Computed values

DFT (PBEsol) predicts that yttrium indium sulfide (Y2In2S) in No. 166 has a theoretical band gap of 0.00 eV.
r2SCAN+D3(BJ) predicts that potassium strontium bismuth bromide (KSrBiBr6) in No. 149 has a theoretical band gap of 3.97 eV.
DD-RSH-CAM gives Na3SeF in No. 221 a theoretical band gap of 4.20 eV.
HSE06 hybrid DFT gives MoCdSrBaO6 in No. 216 (with the lattice vectors of BaSrZnMoO6) a theoretical band gap of 3.54 eV.
HSE12s predicts that Ti3C2N in No. 164 (with the lattice vectors of Zr3C2N) has a theoretical band gap of 0.00 eV.
r2SCAN meta-GGA predicts that Mo2IrRh in P4/mmm (+2.4% biaxial strain in the (001) plane) has a theoretical band gap of 0.00 eV.
MS0 gives AlGaSe5 in I-4 a theoretical band gap of 2.11 eV.
r2SCAN+D4 predicts that ZnMg3Si2O8 in No. 8 has a theoretical band gap of 4.58 eV.
r2SCAN meta-GGA predicts that cadmium zirconium oxide (Cd2ZrO4) in No. 55 has a theoretical band gap of 2.11 eV.
DFT (PBEsol) gives CV2 in No. 164 (+2.4% uniaxial deformation along [11-20], cell otherwise fixed) a theoretical band gap of 0.00 eV. Experimentally, unstrained VC0.5 (alloy, orthorhombic, Pbcn) has a band gap of 0 eV (a metal, no gap).
PBEsol+D3(BJ) predicts that ordered AlAs0.25Sb0.75 in No. 25 has a theoretical band gap of 0.75 eV.
r2SCAN+SOC predicts that the W-Pd compound WPd3 in No. 139 (with the lattice vectors of NbPd3) has a theoretical band gap of 0.00 eV.
GLLB-SC gives silver aluminum disulfide (AgAlS2) in No. 166 (uniaxial strain ε = -3.6% along [1-100]) a theoretical band gap of 2.79 eV. In the lab, unstrained AgAlS2 (chalcopyrite, I-42d) shows a band gap of 3.13 eV.
vdW-DF2 gives magnesium orthosilicate (Mg2SiO4) in No. 164 (uniaxial strain ε = +1.2% along [11-20]) a theoretical band gap of 4.50 eV. Experiment gives unstrained Mg2SiO4 (forsterite, Pnma) a band gap of 8.4 eV (single crystal).
r2SCAN meta-GGA gives MgAg2GeS2Te2 in No. 42 a theoretical band gap of 0.21 eV.
sX-LDA predicts that Al2NP in No. 8 (uniaxial strain ε = -3% along [100]) has a theoretical band gap of 0.54 eV.